Calculated properties

Crystal  Symmetry  System  Theory  Remark  Surface energy [J/m2]  measured
Co  Fm-3m  (553) surface, unreconstructed, vicinal to (111)  DFT-PBEsol  not checked against measurements  2.73  Co (Fm-3m): mean surface energy 1.95 J/m² (solid at melting point)